compound; space group; functional; lowest zone-centre optic mode frequency (negative when imaginary) [cm⁻¹]
PtCuSn2; P-3m1; PET-OMat-S (machine-learned potential); 94.40
TiTaMo6; P4/mmm; EAM (force field); 128.8